Calculated properties

We ran PBEsol on HSE06 geometries on Cr on Ga's site in zinc-blende GaP (F-43m) (charge -2, spin 5/2, about Td symmetry, nucleus: Ga with 4 P at 2.36 to 2.37 Å, 5.44 Å from the atom with the most spin, mean of 6 alike) and found that its Voronoi spin population of the atom is 0.002 electrons.